Simulation summary

crystal	space group	case	method	result
CsNi₄As₂	Cmmm	-	r²SCAN	formation energy -0.28 eV/atom
KLaTe₂	R-3m	-	r2SCAN+rVV10	density 4.69 g/cm³; energy above competing phases -90 meV/atom; cohesive energy 4.28 eV/atom
BaLa₅Te₆	P4/nmm	-	r2SCAN+rVV10	formation energy -1.86 eV/atom
TlZn3Be8Te12	P1	-	r2SCANh	density 5.50 g/cm³
Cs₂CuVSe₄	Fddd	-	the study of doping limits (r2SCAN+rVV10, against HSE06's band edges)	p-type doping limit above the valence-band top -0.59 eV; n-type doping limit below the conduction-band bottom -0.26 eV
Sc3ThZrCN4	P21/m	(100) surface	r²SCAN	surface energy 0.67 J/m2
CaSnN2	I-42d	-	r2SCAN+rVV10	formation energy -0.62 eV/atom
Mo2Te3S	P63/mmc	-	r2SCAN+rVV10	bulk modulus 40 GPa
TiNi₆Pt₄ZnAl₈	I4/mmm	-	r²SCAN	volume 12.8 Å³/atom
La₂Ta₂O₇Cl₂	P4₂/m	-	GGA-PBEsol	bulk modulus 73 GPa
NaLiRh₅Au₅In₂₀	Cm	-	r²SCAN	density 9.30 g/cm³; energy above competing phases 34 meV/atom; cohesive energy 3.33 eV/atom; states at Fermi level 0.41 per eV per atom
BiW₂S₄Cl₃	P312	-	r²SCAN	magnetic moment 0.00 μB/atom
PbBi₂₅MnThTe₇Se₁₁S₃	P1	-	r2SCAN+rVV10	volume 31.8 Å³/atom
MgNiTi₃O₈	R-3m	-	r2SCAN+U	shear modulus 70 GPa; Young's modulus 174 GPa
RbSc₃O₅	Cmcm	-	r²SCAN	magnetic moment 0.00 μB/atom
La4Ga6O15	Ima2	-	HSE	calculated band gap 4.73 eV